{"formula": "Ra3MgTa2O9", "sg": "P-3m1", "xc": "r2SCAN shifted to the HSE06 gap", "RI (long-wavelength limit)": 2.05, "electronic part of the relative permittivity (εel)": 4.20, "refractive index at a wavelength of 589 nm": 2.09, "long-wavelength refractive-index anisotropy": 0.018, "birefringence at a wavelength of 589 nm": 0.020, "Abbe's number": 37}
{"formula": "TiPt2Cu2", "sg": "C2/m", "xc": "DFT-r2SCAN", "EFG Vzz (Ti) [×10²¹ V/m²]": 3.79, "η of the EFG at Ti": 0.12, "absolute value of the nuclear quadrupole coupling constant of titanium [MHz]": 22.6, "maximum titanium nuclear quadrupole resonance (NQR) frequency [MHz]": 4.84, "EFG Vzz (Cu) [×10²¹ V/m²]": 1.31, "η of the EFG at Cu": 0.85}